Simulation summary

wurtzite magnesium telluride (P6_3mc, No. 186), +1.5% biaxial strain in the (0001) plane / hybrid DFT (HSE06) / wavenumber of the lowest-lying optical phonon at the Brillouin zone centre (negative if imaginary) 42.71 1/cm
W4CuGa (I422, No. 97) / DFT (r2SCAN) / wavenumber of the lowest-lying optical phonon at the Brillouin zone centre (negative if imaginary) 68.16 1/cm
MgLu2Zn (P4/mmm, No. 123), on the lattice of MgLa2Zn / vdW-DF2 / wavenumber of the lowest-lying optical phonon at the Brillouin zone centre (negative if imaginary) 47.62 1/cm
Ta2W2Al (I4/mmm, No. 139), on the lattice of Ta2W2Cu / PET-OMat-S (machine-learned potential) / wavenumber of the lowest-lying optical phonon at the Brillouin zone centre (negative if imaginary) 99.12 1/cm
Eu2Mg2SiGe (Pmc2_1, No. 26) / DFT (r2SCAN) / wavenumber of the lowest-lying optical phonon at the Brillouin zone centre (negative if imaginary) 66.10 1/cm
VMoSi3Ge (Cm), +3% biaxial strain in the (100) plane / DFT (r2SCAN) / wavenumber of the lowest-lying optical phonon at the Brillouin zone centre (negative if imaginary) 162.8 1/cm
Cs2KCuF6 (Fm-3m, No. 225) / MACE-MPA-0 (machine-learned potential) / wavenumber of the lowest-lying optical phonon at the Brillouin zone centre (negative if imaginary) 56.34 1/cm
D1a TiCu4 / DFT (PBEsol) / wavenumber of the lowest-lying optical phonon at the Brillouin zone centre (negative if imaginary) 165.3 1/cm
Pd3In (Pm-3m, No. 221), +1% uniaxial strain along [001] / DFT (PBEsol) / wavenumber of the lowest-lying optical phonon at the Brillouin zone centre (negative if imaginary) 122.3 1/cm
chalcopyrite magnesium germanium diphosphide, +2% biaxial strain in the (100) plane, other dimensions held / DFT (r2SCAN) / wavenumber of the lowest-lying optical phonon at the Brillouin zone centre (negative if imaginary) 119.1 1/cm
CsRbAu2F8 (Imm2) / DFT (PBEsol) / wavenumber of the lowest-lying optical phonon at the Brillouin zone centre (negative if imaginary) 26.26 1/cm / average ε∞ 2.557 / n∞ (orientational average) 1.599
Y2O2BrI (P4mm, No. 99), +4.5% shear strain between [110] and [001] / rVV10 / wavenumber of the lowest-lying optical phonon at the Brillouin zone centre (negative if imaginary) 60.61 1/cm
Cs2HgCl (Cmcm, No. 63) / DFT (r2SCAN) / wavenumber of the lowest-lying optical phonon at the Brillouin zone centre (negative if imaginary) 15.10 1/cm
MgHg3SeTe3 (R3m, No. 160), +0.8% biaxial strain in the (0001) plane / SOGGA / wavenumber of the lowest-lying optical phonon at the Brillouin zone centre (negative if imaginary) 15.51 1/cm
Li4CuBr5 (R3m) / vdW-DF-cx / wavenumber of the lowest-lying optical phonon at the Brillouin zone centre (negative if imaginary) -25.85 1/cm
VGaO2 (R-3m, No. 166) / MACE-MPA-0 (machine-learned potential) (remark: doubtful: it relaxed to a cell whose proportions differ from the given one's by over 8%) / wavenumber of the lowest-lying optical phonon at the Brillouin zone centre (negative if imaginary) 41.83 1/cm
NaKTe (P-62m, No. 189) / DFT (PBEsol) / wavenumber of the lowest-lying optical phonon at the Brillouin zone centre (negative if imaginary) -40.61 1/cm
BiTeF (P3m1, No. 156) / rVV10 / wavenumber of the lowest-lying optical phonon at the Brillouin zone centre (negative if imaginary) 78.08 1/cm
InGaN2 (P3m1, No. 156) / DFT (PBEsol) / wavenumber of the lowest-lying optical phonon at the Brillouin zone centre (negative if imaginary) 104.5 1/cm / lattice thermal conductivity (κxx + κyy + κzz)/3 at room temperature 80.15 W/m·K / basal-plane (⊥ c) lattice thermal conductivity at room temperature 86.70 W/m·K / κL,c(300 K) 67.06 W/m·K / isotopically pure lattice thermal conductivity κ_pure at room temperature, averaged over x, y and z 83.92 W/m·K
Zr2SiAsTe2 (P-4m2, No. 115) / r²SCAN+D3(BJ) / wavenumber of the lowest-lying optical phonon at the Brillouin zone centre (negative if imaginary) 67.98 1/cm
BePb3S4 (I-42m, No. 121) / PET-OMAD-S (machine-learned potential) / wavenumber of the lowest-lying optical phonon at the Brillouin zone centre (negative if imaginary) -50.96 1/cm
Al5As3P2 (R3m) / MACE-MPA-0 (machine-learned potential) / wavenumber of the lowest-lying optical phonon at the Brillouin zone centre (negative if imaginary) 55.87 1/cm
CsCl-type AuMg, +1.5% biaxial strain in the (001) plane / HSE12+SOC (remark: doubtful: the k-mesh, or the interpolation on it, may be too coarse) / wavenumber of the lowest-lying optical phonon at the Brillouin zone centre (negative if imaginary) 193.5 1/cm
InGa3Al2As6 (Cm, No. 8) / DFT (r2SCAN) / wavenumber of the lowest-lying optical phonon at the Brillouin zone centre (negative if imaginary) 48.59 1/cm
MoIr2Al (P4/mmm, No. 123), on the lattice of MoNi2Al / DFT (r2SCAN) / wavenumber of the lowest-lying optical phonon at the Brillouin zone centre (negative if imaginary) 143.8 1/cm
CaTl2I4 (C2/m, No. 12) / DFT (PBEsol) / wavenumber of the lowest-lying optical phonon at the Brillouin zone centre (negative if imaginary) 23.19 1/cm / n∞ (orientational average) 2.229
NaLiPdF6 (P312, No. 149) / DFT (r2SCAN) / wavenumber of the lowest-lying optical phonon at the Brillouin zone centre (negative if imaginary) 116.2 1/cm / average ε∞ 2.407 / n∞ (orientational average) 1.551 / refractive index difference ne − no -0.087
PdCuZn (I4mm, No. 107), on the lattice of PdAuZn / PET-OMAD-S (machine-learned potential) / wavenumber of the lowest-lying optical phonon at the Brillouin zone centre (negative if imaginary) 118.6 1/cm
NbPd2 (Immm), -2% biaxial strain in the (100) plane / hybrid DFT (HSE06) / wavenumber of the lowest-lying optical phonon at the Brillouin zone centre (negative if imaginary) 145.2 1/cm
Ag2GaAlO4 (Pmma, No. 51) / DFT (PBEsol) / wavenumber of the lowest-lying optical phonon at the Brillouin zone centre (negative if imaginary) 42.59 1/cm
Cs2ZnF5 (P4/mmm, No. 123), -1% biaxial strain in the (001) plane / DFT (r2SCAN) / wavenumber of the lowest-lying optical phonon at the Brillouin zone centre (negative if imaginary) 57.05 1/cm
ZrTiGe2Sb2 (P4mm, No. 99) / PET-MAD-S 1.6 (machine-learned potential) / wavenumber of the lowest-lying optical phonon at the Brillouin zone centre (negative if imaginary) 92.73 1/cm